Simulation summary

Formula	System	Theory	Remark	Molecular ΔE_ads (negative for binding) [eV]
amorphous Si3N4 with 4.3 NH2 and 4.3 NH per nm²	H2 adsorbed on a full inhibitor layer of acetic acid (bound by AcOH + NH2* → C2H3O2* + NH3; 4.3 per nm²), 1.16 nm² cell	rev-vdW-DF2//r2SCAN+rVV10	r2SCAN+rVV10 missed its lab check on layers' densities and losses; one patch of a glass that a learned potential made; the slab has a lower form	-0.10
clean (0001) surface of ruthenium	HfCl4 adsorbed on a full inhibitor layer of butylamine (bound by BuNH2 → C4H10N* + ½ H2; 2.5 per nm²), less one molecule per cell,, 1.57 nm² surface unit cell	r2SCAN+rVV10	not checked against measurements	-3.04
a-SiO₂ (4.1 OH/nm²)	diethylzinc adsorbed on a full inhibitor layer of (dimethylamino)trimethylsilane (bound by SiMe3(NMe2) + H* → SiC3H9* + C2H7N; 2.8 per nm²), 1.45 nm² surface unit cell	optB88-vdW//r2SCAN+rVV10	not checked against measurements; one patch of a glass that a learned potential made; the slab has a lower form	-0.70
bare TiN(100)	trimethoxy(propyl)silane adsorbed, 1.16 nm² cell	optB88-vdW//r2SCAN+rVV10	not checked against measurements; crowded by its periodic images	-2.13
a-Al₂O₃ (7.2 OH/nm²)	MoCl5 adsorbed on a full inhibitor layer of bis(dimethylamino)dimethylsilane (bound by SiMe2(NMe2)2 + H* → SiC4H12N* + C2H7N; 1.8 per nm²), 1.11 nm² surface unit cell	rev-vdW-DF2//r2SCAN+rVV10	not checked against measurements; it binds more strongly between the inhibitors; one patch of a glass that a learned potential made; the slab has a lower form	-0.62
clean (110) surface of molybdenum	bis(diethylamino)silane adsorbed on a full inhibitor layer of aniline (bound by aniline → C6H6N* + ½ H2; 2.6 per nm²), less one molecule per cell,, 1.54 nm² surface unit cell	optB88-vdW//r2SCAN+rVV10	not checked against measurements	-2.61
a-HfO₂ (6.7 OH/nm²)	iodoethane adsorbed, 1.19 nm² surface unit cell	rev-vdW-DF2//r2SCAN+rVV10	not checked against measurements; one patch of a glass that a learned potential made	-0.71
clean (111) surface of copper	tetrakis(dimethylamido)zirconium adsorbed on a full inhibitor layer of acetic acid (bound by AcOH → C2H3O2* + ½ H2; 6.7 per nm²), less one molecule per cell,, 1.48 nm² surface unit cell	optB88-vdW//r2SCAN+rVV10	not checked against measurements	-0.99
bare W(110)	MoCl5 adsorbed on a full inhibitor layer of butyl(dimethylamino)dimethylsilane (bound by SiMe2(nBu)(NMe2) → SiC8H20N* + ½ H2; 2.0 per nm²), less one molecule per cell,, 1.48 nm² cell	optB88-vdW//r2SCAN+rVV10	not checked against measurements; its electronic state is in doubt	-6.21